Calculations on Ti3BTe (#11) with DFT-r2SCAN yield a resistivity–mean free path product along the worst axis of 26.7 ×10⁻¹⁶ Ω m².

With DFT-r2SCAN, we obtain for Ba8Ag2Al (Cm) a resistivity–mean free path product along the worst axis of 90.4 ×10⁻¹⁶ Ω m² and a degree of spin polarization of the current of 18 %.

Calculations on BaCa2Ga (#63) with DFT-r2SCAN yield a resistivity–mean free path product along the worst axis of 243 ×10⁻¹⁶ Ω m² and a degree of spin polarization of the current of -23 %.

With r²SCAN+rVV10, we obtain for Ba2GaSb2 (#12) a resistivity–mean free path product along the worst axis of 131 ×10⁻¹⁶ Ω m².

Calculations on VRhAu (#63) with DFT-r2SCAN yield a resistivity–mean free path product along the worst axis of 29.1 ×10⁻¹⁶ Ω m².

Calculations on Ba3Ga2SnSi (#44) with DFT-r2SCAN yield a resistivity–mean free path product along the worst axis of 367 ×10⁻¹⁶ Ω m².

Calculations on Sr6ZnGa3 (P21/m) with DFT-r2SCAN yield a resistivity–mean free path product along the worst axis of 101 ×10⁻¹⁶ Ω m².

With DFT-r2SCAN, we obtain for Pd4CuAg (#123) a resistivity–mean free path product along the worst axis of 13.2 ×10⁻¹⁶ Ω m².

Calculations on Zr3Sn (#63) with DFT-r2SCAN yield a resistivity–mean free path product along the worst axis of 25.8 ×10⁻¹⁶ Ω m².

Calculations on Sc3CuGe3 (C2/m) with DFT-r2SCAN yield a resistivity–mean free path product along the worst axis of 48.1 ×10⁻¹⁶ Ω m².

With DFT-r2SCAN, we obtain for ordered CaPd2Sn0.5Ge1.5 (#115) a resistivity–mean free path product along the worst axis of 48.9 ×10⁻¹⁶ Ω m².

Calculations on Sr3Ni2Ge3 (Cmcm) with DFT-r2SCAN yield a resistivity–mean free path product along the worst axis of 51.1 ×10⁻¹⁶ Ω m².

With DFT-r2SCAN, we obtain for Cu2SnP (#59) a resistivity–mean free path product along the worst axis of 11.9 ×10⁻¹⁶ Ω m².

Calculations on Sc4RhGe8 (#25) with DFT-r2SCAN yield a resistivity–mean free path product along the worst axis of 49.0 ×10⁻¹⁶ Ω m².

Calculations on Ba3ZrNb5O12 (#129) with DFT-r2SCAN yield a resistivity–mean free path product along the worst axis of 677 ×10⁻¹⁶ Ω m².

With DFT-r2SCAN, we obtain for Y2CuZn (#123) a resistivity–mean free path product along the worst axis of 14.2 ×10⁻¹⁶ Ω m².